Formula	Symmetry	Theory	Mean atomic volume [Å³ per atom]
AlGaN2	Cm	r²SCAN	10.9
GaAlSe3	C2/m	r²SCAN+D3(BJ)	24.4
Ca2Ni2Zn	Immm	r²SCAN+rVV10	18.7
GaAlSSe2	Cc	PET-OMAD-S (machine-learned potential)	23.5
Mg3Y3Ir2Au	P-62m	PBEsol	20.6
Mg4MnCd3S4Te4	Cm	HSE06	28.5
Hf2ZrVMn2Si4	Cm	PBEsol	15.0
NaCP	Pmmn	PBEsol	21.5
SrMg6Al2	P4/mmm	optB88-vdW	24.5
In3AlAsSb3	Cm	N12	31.5
Ca2RhAl	R3m	r²SCAN	28.9
MnAuZn2	I-4m2	PET-OMat-S (machine-learned potential)	15.3
Ti2Mo2Ru	I4/mmm	r²SCAN+D3(BJ)-ATM	15.1
Li2BeSn	F-43m	TM	14.3
Hf5TiMo2N8	P2/m	r²SCAN	11.0
CaTl2PbBr6	R3	TPSS	38.1